First-principles data

compound & symmetry & case & functional & remark & result \\
\hline
zinc-blende CSi & - & O_C, most stable geometry for each charge state & r2SCAN meta-GGA & not checked against measurements & diagonal component of the isotropic elastic dipole tensor, P11 = P22 = P33 (charge state +1, EF at VBM, positive for lattice expansion) -1.2 eV \\
amorphous 5:1:6 indium-gallium-zinc oxide & - & Zn atom (bonded to 5 O; 3.77 Å from the defect) at an O vacancy (charge 0; the missing O was bonded to 2 In and 1 Ga; nearest metals Ga at 1.5 Å, In at 1.8 Å, Zn at 3.2 Å, In at 3.3 Å and Zn at 3.4 Å) & HSE06 on r2SCAN geometries & such values missed their lab check; a learned potential made the glass; includes a lasting rearrangement of the glass & zinc-67 quadrupolar coupling C_Q 11.3 MHz \\
gas-phase dissociative electron attachment e⁻ + TaMeCl → TaMe + Cl⁻ & - & - & B2GP-PLYP-D3(BJ)//ωB97X-D3(BJ) & not checked against measurements; a ground state's spin is unsure & thermochemical onset at 0 K 1.28 eV \\
Si vacancy on Mo/Si-terminated A15 Mo3Si(100) & - & unreconstructed surface, lowest-energy termination & RPBE & the same calculation in r2SCAN missed its lab check on pure metals' adatoms; a lower path may exist & energy barrier to surface migration in the faster of two mutually perpendicular directions 2.49 eV; activation energy of diffusion, formation plus migration (along the faster of two perpendicular surface axes, stoichiometric crystal at 300 °C) 5.23 eV; diffusion barrier along the slower of two orthogonal surface directions 3.72 eV; activation energy of diffusion, formation plus migration (along the slower of two perpendicular surface axes, stoichiometric crystal at 300 °C) 6.46 eV \\
Si2Ti & Fddd & randomly located carbon interstitial defects (C_i), 2.9 for every 100 atomic sites of the perfect crystal & DFT (PBEsol) & - & smallest nearest-neighbour separation between carbon atoms 3.18 Å; shortest C–Ti distance 2.36 Å; shortest C–Si distance 1.87 Å; smallest nearest-neighbour separation between titanium atoms 3.03 Å; shortest Ti–Si distance 2.41 Å; smallest nearest-neighbour separation between silicon atoms 2.38 Å \\
hawleyite (CdS) & - & B_i & r2SCAN with HSE06 band edges & a lower state may be missing; an unsure finite-size correction & (3+/+) thermodynamic transition level above the valence band edge 1.46 eV; (3+/+) thermodynamic transition level below the conduction band edge 0.65 eV \\
a-SiBCN (8 at.% H, Si28B24N54C8H10 supercell) & - & one He atom & r2SCAN+rVV10 & not checked against measurements; the glass is a bond-switching model & activation energy for permeation, from the gas phase to the top of the easiest path through the glass (median of 5 cells) 0.26 eV; activation energy for permeation with ZPE correction (peak of the most favourable route through the glass, measured from the free gas, median across 5 cells) 0.31 eV; median migration energy Em of 5 model cells (deepest site to the peak of the lowest-barrier path across the glass) 0.30 eV; median ZPE-corrected diffusion barrier over 5 cells, from the most stable site to the highest point of the easiest path through the amorphous network 0.33 eV \\
the gas-phase dissociative electron attachment e⁻ + SiCl3(NEtMe) → SiCl2(NEtMe) + Cl⁻ & - & - & ωB97M-V//ωB97X-D3(BJ) & not checked against measurements & thermochemical onset at 0 K 1.23 eV \\
F in the Σ = 5 (310) symmetric tilt boundary of fcc Rh, tilt axis [001] & - & interstitial impurity, 1.09 impurity atoms per nm² & PBEsol + Landauer transport & the same calculation in r2SCAN missed its lab check on pure metals' clean boundaries; may not be converged & increase in resistance-area product over the clean boundary -0.033 fΩ m²; resistance-area product 0.510 fΩ m²; mean electron reflection probability 54.5 %; G/A (Landauer) 1.069 ×10¹⁵ S/m² \\
gaseous TiBr⁺ & - & triplet, cation of: titanium monobromide & r2SCAN-D4//ωB97X-D3(BJ) & the singlet is spin-contaminated, so the true gap is probably about twice this; an electronic state is unsure & singlet–triplet electronic energy gap (ES − ET) 0.50 eV \\
the intrinsic stacking fault on (111) in a random zinc-blende InP0.75As0.25 alloy & - & without segregation & HSE06 on r2SCAN geometries & the same calculation in r2SCAN missed its lab check & planar fault energy 18.5 mJ/m² \\
low quartz (O2Si) & - & nearest-neighbor C_O–H_i pair, charge state +1 & r2SCAN meta-GGA & - & Si Bader charge (one atom, 3.1 Å from the defect center) 3.23 e; O Bader charge (one atom, 3.2 Å from the defect center) -1.59 e; O Bader charge (one atom, 3.3 Å from the defect center) -1.61 e; Si Bader charge (one atom, 3.4 Å from the defect center) 3.23 e \\
the gas-phase dissociative electron attachment e⁻ + Ga(allyl)Me2 → Ga(allyl)Me⁻ + CH3 & - & - & CCSD(T)//ωB97X-D3(BJ) & not checked against measurements & thermochemical onset at 0 K 1.87 eV \\
amorphous Al2O3 with 7.2 F atoms/nm² & - & C atom (bonded to 2 O and C) of intact adsorbed acetic acid, adsorbed at a surface density of 0.90 × 10¹⁴ per cm² & r2SCAN ΔSCF on r2SCAN+rVV10 geometries & not checked against measurements; one small patch, and a learned potential made the glass; the surface is metastable, as it has a lower form & initial-state C 1s binding energy shift with respect to C bound to 2 O and another C in gaseous AcOH 2.79 eV \\
Co_1 on Ti(0001) & - & - & DFT (PBEsol) & the program warned about an electronic state; functionals disagree on its spin & minimum adatom–Ti distance at the TS of the lowest-barrier hop 2.17 Å; zTS − z_top(clean) for the lowest-barrier hop 1.53 Å; unsigned Hirshfeld spin moment of the adatom in the transition state for the easiest hop 0.04 Bohr magnetons \\
gaseous Bi(NH2)3 & - & name: triamidobismuth & binary-encounter-Bethe (BEB) theory on Hartree-Fock orbitals with an ωB97M-V threshold & not checked against measurements & total electron-impact ionization cross section at 10 eV 0.289 Å²; total electron-impact ionization cross section at 12 eV 0.904 Å²; total electron-impact ionization cross section at 15 eV 2.39 Å²; total electron-impact ionization cross section at 20 eV 4.97 Å²; total electron-impact ionization cross section at 30 eV 8.66 Å²; total electron-impact ionization cross section at 50 eV 11.7 Å² \\
Ni(CH3N(CH3)CH2C(CH3)O)* → Ni* + CH3N(CH3)CH2C(CH3)O* on NiAl(110) (mixed Al/Ni termination) & - & - & rev-vdW-DF2 & this method missed its lab check & transition-state energy relative to the adsorbed reactant 1.00 eV \\
gaseous InOCl⁺ & - & doublet, cation of: chlorooxoindium & ωB97X-D3(BJ) & - & mode 1 harmonic frequency (4 modes sorted low to high) 121 cm⁻¹; mode 2 harmonic frequency (4 modes sorted low to high) 124 cm⁻¹; mode 3 harmonic frequency (4 modes sorted low to high) 450 cm⁻¹; mode 4 harmonic frequency (4 modes sorted low to high) 685 cm⁻¹ \\
short-circuited LaNiO3/BaTiO3/LaNiO3 (001) capacitor with a tetragonal P4mm film and LaO-terminated electrodes & - & 17 cation planes thick, ending in TiO2, cubic perovskite LaNiO3 strained to fit the film, abrupt single-domain model, at the interface that the polarization points toward & r2SCAN+rVV10 & not checked against measurements & distance between the film's outermost cation plane and the first electrode plane 1.95 Å; Δz_buckling (first electrode layer) 0.25 Å; Q_Bader/A of the electrode's nearer half 1.37 e/nm²; Bader atomic charge averaged over the film's outermost O atoms -1.31 e; maximum O–cation rumpling at the film's termination (positive for O outward) 0.00 Å \\
the gas-phase dissociation tBuI⁺ → tBu⁺ + I & - & parent molecule: tert-butyl iodide & ωB97M-V//ωB97X-D3(BJ) & not checked against measurements & reaction energy for dissociation at 0 K 0.07 eV \\
isolated Ti adatom on an unsupported 1T-PtSe2 monolayer & - & - & HSE06 hybrid DFT & the same atoms are lower as another defect; such sites, shapes and spins missed their lab check & Bader charge of Ti for the defect in charge state -1 1.67 e \\
an O vacancy with added H near the interface of amorphous HfO2 on amorphous InGaZn4O7 & - & 1.0 Å into the amorphous HfO2 from interface 1 & HISS & one site in one model; includes a wider rearrangement of the stack; not checked against measurements & H binding energy at fixed charge state q = +1 (free-atom reference, positive = bound) 4.83 eV \\
an isolated pair of neutral Fe and Sn atoms & - & lowest electronic state found, spin-unrestricted & scalar-relativistic LDA & unlike r2SCAN's & excess of α over β electrons at an interatomic distance of 0.3 Å 2; excess of α over β electrons at an interatomic distance of 0.5 Å 0.00; excess of α over β electrons at an interatomic distance of 0.7 Å 0.00; excess of α over β electrons at an interatomic distance of 1 Å 2; excess of α over β electrons at an interatomic distance of 1.4 Å 0.00 \\
reaction Al(Cp)* → Al* + (Cp)* on Al-terminated Al3Ti(110) & - & - & harmonic transition-state theory on rev-vdW-DF2 & this method missed its lab check on barriers & log10 of the forward rate constant in s⁻¹ at 200 °C 4.6; log10 of the forward rate constant in s⁻¹ at 300 °C 6.0; log10 of the forward rate constant in s⁻¹ at 400 °C 7.0; lg(k_rev/s⁻¹) at 300 °C, site-normalised, unit coverages 9.3; log10 of the reaction probability per gas-surface collision at 300 °C 0.0 \\
complex between the products WOF3I and HF of the gas-phase WOF4 + HI protolysis & - & in the singlet electronic state & ωB97M-V//ωB97X-D3(BJ) & not checked against measurements & relative enthalpy at 298 K (vs. separated reactants) 8.0 kJ mol⁻¹ \\
W monomer on Ru(0001) with a quarter of the first-layer atoms replaced by Al & - & - & DFT (PBEsol) & not checked against measurements; the added element's arrangement is assumed & hopping diffusion barrier E_hop along the lowest-barrier direction 1.609 eV \\
the gas-phase reaction MgCp2(PH3) → MgCp2 + PH3 & - & - & ωB97M-V//PBE0-D3(BJ) & not checked against measurements; a ligand is only loosely held & DH_298 (bond dissociation enthalpy) 6.5 kJ mol⁻¹; Gibbs free energy change of the reaction at 298 K and 1 bar -18 kJ mol⁻¹; Gibbs free energy change of the reaction at 500 K and 1 bar -39 kJ mol⁻¹; Gibbs free energy change of the reaction at 700 K and 1 bar -59 kJ mol⁻¹ \\
aqueous conversion of [Ce(OH)2(H2O)5]⁺ (distorted capped trigonal prismatic, doublet) to [Ce(OH)2(H2O)3]⁺ (square pyramidal, doublet) & - & liquid water as the balancing species & r2SCAN-D4/SMD//B3LYP-D4 with no outer waters & not checked against measurements; Ce's f orbital was held fixed, which can move it by several kJ/mol & standard-state Gibbs free energy change (25 °C) 2.7 kJ mol⁻¹ \\
monoclinic HfO2 & - & Na_Hf, M_tot = 1 μ_B at q = 0, M_tot = 0 μ_B at q = -1, metastable state at q = -1 & r2SCAN + one-dimensional multiphonon theory with HSE06 coupling & one vibration describes it poorly; the host also self-traps holes; from an extrapolated curve; near or past the s-wave limit, so it only shows fast capture; such values missed their lab check badly, and real capture can be far faster & direct MPE hole capture cross section at 300 K (initial charge -1) 1.3e-12 cm² \\
an extra Mo atom in amorphous SiOCN with 11% H & - & charge +3, Fermi level at mid-gap, mean over cells' lowest sites & HSE06 on r2SCAN geometries & not checked against measurements; the glass is a bond-switching model; the glass settled further in some cells & dissolution energy with respect to a free Mo atom 1.99 eV \\
bare W(110) & - & MoCl5 adsorbed on a full inhibitor layer of (dimethylamino)trimethylsilane (bound by SiMe3(NMe2) → SiC5H14N* + ½ H2; 2.0 per nm²), less one molecule per cell,, 1.48 nm² cell & r2SCAN+rVV10 & - & shortest adsorbate–surface Cl–W distance (Cl of the adsorbate, W of the surface) 2.44 Å; shortest adsorbate–surface Mo–W distance (Mo of the adsorbate, W of the surface) 2.66 Å; height of the precursor Mo atom above the topmost heavy atom of the undisturbed layer -2.6 Å; net molecular charge in the adsorbed state (Bader partitioning) -1.93 e \\
gaseous WF3 & - & name: tungsten trifluoride & binary-encounter-Bethe (BEB) theory on Hartree-Fock orbitals with an ωB97M-V threshold & not checked against measurements; Hartree-Fock's electronic state may differ from DFT's; a ground state's spin is unsure & total electron-impact ionization cross section at 10 eV 0.171 Å²; total electron-impact ionization cross section at 12 eV 0.552 Å²; total electron-impact ionization cross section at 15 eV 1.05 Å²; total electron-impact ionization cross section at 20 eV 1.98 Å²; total electron-impact ionization cross section at 30 eV 4.17 Å²; total electron-impact ionization cross section at 50 eV 6.29 Å² \\